Simulation summary

formula; space group; case; method; remark; result
WC; P-6m2; free-standing 0.71 nm thick (0001) film, 5 atomic layers, both faces W-terminated, with 6.8 H atoms/nm² adsorbed in an ordered layer on the top face, 300 K, current along [1-100]; RPBE on rescaled r²SCAN geometries; not checked against measurements; "ballistic conductance per unit width at E − EF = -0.2 eV 5.33 G₀/nm; ballistic conductance per unit width at E − EF = -0.1 eV 5.96 G₀/nm; ballistic conductance per unit width at E − EF = +0.1 eV 6.17 G₀/nm; ballistic conductance per unit width at E − EF = +0.2 eV 5.56 G₀/nm"
OsAl; Pm-3m; isolated 3.15 nm thick (100) slab, 21 atomic layers thick, Al-terminated top and bottom, current in the [011] direction at 300 K; PBEsol on rescaled r²SCAN geometries; not checked against measurements; "ballistic conductance per unit width at E − EF = -0.2 eV 52.6 G₀/nm; ballistic conductance per unit width at E − EF = -0.1 eV 49.7 G₀/nm; ballistic conductance per unit width at E − EF = +0.1 eV 43.2 G₀/nm; ballistic conductance per unit width at E − EF = +0.2 eV 39.1 G₀/nm"
CoSi; P213; isolated 0.62 nm thick (110) slab, Si-terminated 12-layer film, both faces cut 0.58 Å above the next Co/Si layer, one-sided ordered N adsorption of 3.7 atoms/nm² on top, at 300 K, conduction along [001]; PBEsol on rescaled r²SCAN geometries; "not checked against measurements; functionals differ widely on its moments"; "ballistic conductance per unit width G/W 2.59 G₀/nm; specific ballistic conductance Gb/A 0.324 ×10¹⁵ S/m²; Sharvin conductance per unit area relative to the bulk value 4.28; bulk-normalized conductivity (CRTA, same τ as bulk) 3.16; majority-spin fraction of the ballistic conductance 53 %; fraction of the adsorbate-free film's ballistic conductance along the same lattice direction 0.673"
OsSi; Pm-3m; isolated 1.03 nm thick (100) slab, 7 atomic layers thick, Si-terminated top and bottom, current in the [011] direction at 300 K; RPBE on rescaled r²SCAN geometries; "not checked against measurements; functionals differ widely on its moments"; "ballistic conductance per unit width G/W 11.7 G₀/nm; specific ballistic conductance Gb/A 0.872 ×10¹⁵ S/m²; Sharvin conductance per unit area relative to the bulk value 1.82; bulk-normalized conductivity (CRTA, same τ as bulk) 0.780"